Si(100)-(2×1):H,OH with one of each on every dimer and all OH along the same edge of the row, C atom (in C4H8O; bonded to 2 H and 2 C; one of 2 alike) of reacted butanal (inserted into a surface Si-Si bond), at a coverage of 0.85/nm² by PBEsol ΔSCF on r2SCAN+rVV10 geometries (remark: other products may be lower) => C 1s binding energy (referenced to the vacuum level of the adsorbate-free surface, calibrated to one measured line) 289.49 eV
an O vacancy near the interface of SiO2 on Si0.5Ge0.5(001) strained to Si, 2.1 Å into the amorphous SiO2 from interface 2, at a site bonded to 2 Si, Fermi level at the VBM of Si0.5Ge0.5, against O2 molecules by r2SCAN (remark: one site in one model; not checked against measurements) => E_form(q = 0) 6.11 eV
production of NH2⁻ plus Ir(NH2) by dissociative attachment of a free electron to vapor-phase Ir(NH2)2 by PBE0-D3(BJ)//ωB97X-D3(BJ) (remark: not checked against measurements) => thermodynamic threshold energy at 0 K 3.10 eV
otherwise clean Si0.25Ge0.75(001)-2×1, reaction Cl* + H* → HCl(g) (recombinative desorption) at neighbouring atoms of two dimers in one row (Si-Cl and Si-H), A = 2.51 nm² per surface cell by r2SCAN+rVV10 (remark: not checked against measurements; one random arrangement of the alloy) => energy of reaction to the separated products 2.70 eV, ΔE_rxn (adsorbed products, before desorption) 2.36 eV, desorption energy of the gaseous product 0.34 eV
gas-phase dissociation SbH(NHMe)2 → SbH(NHMe) + NHMe by ωB97M-V//ωB97X-D3(BJ) (remark: not checked against measurements) => BDE(0 K) 2.42 eV
t-Hf0.5Zr0.5O2:Ba (P42/nmc) with 3.12% Ba on the cation sublattice and 1.56% charge-compensating V_O on the O sublattice, in-plane lattice fixed to the polar phase's (111) plane at -1% biaxial strain, most stable orientation of this phase, one Zr16Hf15BaO63 special quasirandom structure by r2SCAN+rVV10 (remark: not checked against measurements; the tetragonal cell is distorted, and is tetragonal only on average) => calculated band-gap energy (counting any defect levels) 4.38 eV
C2H2(ads) → CHC(ads) + H(ads) on the Ir(211) surface by optB88-vdW//rev-vdW-DF2 (remark: not checked against measurements) => reaction energy at infinite separation of the adsorbed species -0.29 eV
InGaZnO4 (amorphous), O atom (bonded to 1 Ga and 2 Zn; to 1 Ga and 3 Zn without the defect; 1.98 Å from the defect) at interstitial H (charge -1; as a hydroxyl; nearest metals Ga at 2.5 Å, Ga at 2.5 Å, Zn at 2.6 Å, Zn at 3.0 Å and In at 3.3 Å) by HSE06 on r2SCAN geometries (remark: such values missed their lab check; a learned potential made the glass; it may ionize in a larger cell; metals trap two of the electrons, and in HSE06 such forms are almost never as stable as charge +1; includes a lasting rearrangement of the glass) => ¹⁷O NMR quadrupolar coupling parameter C_Q 4.24 MHz